DFT results

We ran DFT-HSE06 on Y2Mn2IrRuGe4 (C222) and found that its average volume per atom is 17.6 A^3/atom.